First-principles data

We ran DFT-PBEsol on KLaCd2O4 (space group P4/mmm) (+0.5% uniaxial strain along [100]) and found that its lattice parameter c is 6.944 Å, its mass per unit volume is 6.036 g/cm3, its average nearest-neighbor distance is 2.320 Å, its distance from cadmium to the closest atom in its first coordination shell is 2.165 Å, its largest Cd–ligand distance in the first coordination shell is 2.182 Å and its average strain perpendicular to the loading direction is -0.164 %.
We ran DFT-PBE on Bi1 Co1 Te1 (space group P2/m) ([100] axis strained uniaxially by +2.4%) and found that its largest Bi–ligand distance in the first coordination shell is 2.674 Å and its average strain perpendicular to the loading direction is -0.740 %.